Sc2TiGaN [P4/mmm]
functional: r²SCAN
magnetic moment: 0.0 μB/atom

Tl₂Bi₂NpS₆ [C2/m]
functional: r2SCAN+rVV10
magnetic moment: 0.3 μB/atom

CuP2O6 [C2/c]
functional: r2SCAN+U
magnetic moment: 0.0 μB/atom

RbLi₆NpO₆ [R-3m]
functional: r²SCAN
magnetic moment: 0.1 μB/atom

C₁₀H₈N₄O₆V [P2₁]
functional: r2SCAN+rVV10
magnetic moment: 0.0 μB/atom

GdPt₂InSi [P4/nmm]
functional: r²SCAN
magnetic moment: 0.0 μB/atom

TlAg3Br2Cl6 [C2/m]
functional: r2SCAN+rVV10
magnetic moment: 0.0 μB/atom

NaV₅S₈ [Cm]
functional: r²SCAN
magnetic moment: 0.1 μB/atom

C₂₀H₁₆Br₂CuN₈O₈ [P-1]
functional: r2SCAN+rVV10
magnetic moment: 0.0 μB/atom

ordered Zr₀.₅Ti₀.₅Nb [P4mm]
functional: r²SCAN
magnetic moment: 0.0 μB/atom

Zr₂Cr₃Fe [Amm2]
functional: r²SCAN
magnetic moment: 0.2 μB/atom

MnUSe4 [P2/m]
functional: r2SCAN+rVV10
magnetic moment: 0.8 μB/atom

Ag₂Cr₃NbS₈ [P222₁]
functional: r²SCAN
magnetic moment: 0.0 μB/atom

Sr₅PtIn₂ [Pbam]
functional: r²SCAN
magnetic moment: 0.1 μB/atom

Li₂FeO₃ [C2/m]
functional: r2SCAN+U
magnetic moment: 0.0 μB/atom

Y₃Fe₂Ni₄ [C2/m]
functional: r²SCAN
magnetic moment: 0.0 μB/atom